Computed values

According to PET-OMat-S (machine-learned potential), neutral antisite silicon on the hafnium sublattice (Si(Hf)) in HfO4Si in I4_1/amd (relative to the pure elements, supercell of 36 atoms) has a ΔEf of 6.97 eV.

According to PET-OMAD-S (machine-learned potential), a neutral niobium vacancy (V(Nb)) in HfNbS4 in P-3m1 (relative to the pure elements, supercell of 24 atoms) (remark: doubtful: it includes the strain energy of another functional's geometry) has a ΔEf of 4.98 eV.

At the PBE level, a neutral oxygen vacancy (V(O)) in Ba2O6SnZr in Fm-3m (relative to the pure elements, supercell of 40 atoms) shows a ΔEf of 4.40 eV.

At the PBEsol level, a neutral chlorine vacancy (V(Cl)) in fluorite-type Cl2Sr in Fm-3m (24-atom host supercell, Sr-rich regime) shows a ΔEf of 0.62 eV.

At the PET-OMat-S (machine-learned potential) level, a neutral Li-on-Ag antisite (next to 1 Bi, 3 In and 10 Li) in Li4Ag2InBi in R3m (32-atom cell, from the pure elements) shows a ΔEf of 0.00 eV.

According to PET-OMat-S (machine-learned potential), a neutral selenium vacancy (V(Se)) (next to 2 Hf and 1 Ta) in a sheet of HfSe6TaZr (relative to the pure elements, supercell of 27 atoms) has a ΔEf of 2.78 eV.

According to PBE, a neutral zirconium vacancy (V(Zr)) in MoRh3Zr2 in R-3m (relative to the pure elements, supercell of 24 atoms) has a ΔEf of 2.98 eV.

According to PBE, neutral antisite niobium on the titanium sublattice (Nb(Ti)) in C4Nb2TaTi in P2/m (relative to the pure elements, supercell of 32 atoms) has a ΔEf of 0.74 eV.

At the MACE-MPA-0 (machine-learned potential) level, neutral copper in an interstitial position (Cu(i)) in FeSbSe3 in R3 (relative to the pure elements, supercell of 30 atoms) shows a ΔEf of 0.31 eV.

According to PBE, neutral oxygen in an interstitial position (O(i)) in HgNa6Sb in P-6m2 (relative to the pure elements, supercell of 24 atoms) (remark: doubtful: it includes the strain energy of another functional's geometry) has a ΔEf of -3.60 eV.

At the r2SCAN level, a neutral tin vacancy (V(Sn)) in O2Sn in I-42d (24-atom host supercell, O-rich regime) (remark: doubtful) shows a ΔEf of 6.83 eV.

At the PBEsol level, a neutral native titanium interstitial (Ti(i)) in Si3Ti5 in P6_3/mcm (32-atom host supercell, Si-rich regime) shows a ΔEf of 3.80 eV.

At the LDA level, a neutral oxygen vacancy (V(O)) (next to 3 W) in NbO4W in P-6m2 (relative to the pure elements, supercell of 24 atoms) (remark: doubtful: it includes the strain energy of another functional's geometry) shows a ΔEf of 5.42 eV.

At the LDA level, a neutral Si interstitial in IrAgSi2 in Pmn21 (32-atom cell, from the pure elements) (remark: doubtful: it includes the strain energy of another functional's geometry) shows a ΔEf of 1.11 eV.

According to PBEsol+D3(BJ), neutral antisite antimony on the bismuth sublattice (Sb(Bi)) (site 3 of 3) in Bi3SbTe6 in Cm (relative to the pure elements, supercell of 30 atoms) (remark: doubtful: it includes the strain energy of another functional's geometry) has a ΔEf of 0.30 eV.

According to SevenNet-0 (machine-learned potential), a neutral native oxygen interstitial (O(i)) in tetragonal perovskite BaO3Ti (relative to the pure elements, supercell of 30 atoms) has a ΔEf of 1.53 eV.

According to MACE-MPA-0 (machine-learned potential), a neutral lanthanum vacancy (V(La)) in Co2GeLa in R-3m (relative to the pure elements, supercell of 32 atoms) has a ΔEf of 3.36 eV.

At the SevenNet-l3i5 (machine-learned potential) level, a neutral tellurium vacancy (V(Te)) in ClLaTe in Pnma (relative to the pure elements, supercell of 24 atoms) shows a ΔEf of 2.36 eV.

According to PET-OMat-S (machine-learned potential), a neutral silicon vacancy (V(Si)) (site 6 of 7) in GeSi11 in Pmm2 (24-atom host supercell, Ge-rich regime) has a ΔEf of 3.57 eV.

At the PBEsol level, a neutral selenium vacancy (V(Se)) in a sheet of NbSe2 (36-atom host supercell, Se-rich regime) shows a ΔEf of 1.92 eV.

At the PBEsol level, a neutral tin vacancy (V(Sn)) (8-fold site) in GeO8SiSn2 in I-4 (relative to the pure elements, supercell of 24 atoms) shows a ΔEf of 11.21 eV.

At the RPBE level, a neutral nitrogen vacancy (V(N)) (next to 6 Hf) in CHf2N3Zr2 in P-6m2 (relative to the pure elements, supercell of 32 atoms) (remark: doubtful: it includes the strain energy of another functional's geometry) shows a ΔEf of 3.71 eV.

According to PBE, a neutral bismuth vacancy (V(Bi)) (site 1 of 2) in Bi2FeO6Sc in R3 (relative to the pure elements, supercell of 30 atoms) has a ΔEf of 3.65 eV.

According to PET-OMat-S (machine-learned potential), a neutral platinum vacancy (V(Pt)) in PdPtSi in F-43m (relative to the pure elements, supercell of 24 atoms) has a ΔEf of 1.82 eV.